Calculated properties

Compound  Symmetry  Case  Theory  Remark  Result
tetragonal K$_2$HgSiTe$_4$  I-42m, #121  substitutional In on the Hg site, 1-in-4 replacement  DFT-HSE06  doubtful: it includes the strain energy of another functional's geometry  energy of substitution 0.1 eV
monoclinic Sr$_2$CaPbSe$_4$  P2/m, #10  -  DFT-r2SCAN  -  incompressibility 48 GPa
monoclinic Ga$_2$AlP$_2$Sb  Cm, #8  -  GW (G0W0 from r2SCAN)  -  calculated VBM–CBM gap 1.5 eV
trigonal Sc$_5$Sb$_3$S  P-31m, #162  substitutional Cl on the S site, 1-in-6 replacement  optB88-vdW  -  electronic density of states near the Fermi level (within about 0.4 eV) 0.743 states/eV per atom
triclinic Rb$_2$ZnP$_2$Se$_6$  P-1, #2  neutral missing Zn atom, calculated in a cell of 44 atoms  DFT-HSE06  -  calculated widest DOS gap near the Fermi level E$_F$ 2.309 eV; calculated electronic gap between occupied and empty levels 2.309 eV
monoclinic AgSn$_2$As$_3$  Cc, #9  substitutional C on the As site (site 1 of 3), 1-in-18 replacement  DFT (LDA)  -  calculated electronic gap between occupied and empty levels 0.000 eV
trigonal TiTa$_2$WN$_4$  P3m1, #156  (11-20) slab, thickness t = 5.8 Å  DFT-r2SCAN  -  surface energy per unit area 3.0 J/m^2
tetragonal NiAsO$_4$  I4$_1$md, #109  (1 0 0) slab, thickness t = 9.3 Å  DFT-r2SCAN  -  vacuum work function 7.5 eV
monoclinic Ba$_2$Cu$_3$AgO$_4$  C2/m, #12  -  PBEsol+D3(BJ)  -  average electron effective mass 0.37 m₀
La2Y2SnGeO  Cmcm  -  SevenNet-0 (machine-learned potential)  -  volume per atom 26 Å³/atom
orthorhombic Ti$_7$Rh  Immm, #71  -  DFT-PBEsol  -  min. optical phonon freq. at Γ (imag. as negative) 73.57 1/cm
ilmenite NiTiO$_3$  R-3, #148  substitutional Fe on the Ti site, 1-in-8 replacement  DFT-r2SCAN  not the ground state  lattice constant a 5.016 Å; c 13.70 Å; average distance from the dopant site to its 6 nearest neighbors 1.993 Å; relative change in volume per atom -0.556 %
hexagonal HfTe  P-6m2, #187  (11-20) slab, thickness t = 11.1 Å  DFT-r2SCAN  -  vacuum work function 3.6 eV
monoclinic Sr$_3$Cu$_2$Ga$_7$  C2/m, #12  -  PET-OMAD-S (machine-learned potential)  without LO-TO splitting  highest phonon wavenumber at q = 0 (without LO–TO splitting) 226 1/cm
rhombohedral ordered PbSe$_{0.5}$Te$_{0.5}$  R3m, #160  (11-20) slab, thickness t = 6.5 Å  DFT-r2SCAN  -  surface energy per unit area 0.3 J/m^2
monoclinic LaCO  C2/m, #12  (0 1 0) slab, thickness t = 5.9 Å  DFT-r2SCAN  -  E$_{vac}$ − E$_{VBM}$ 4.5 eV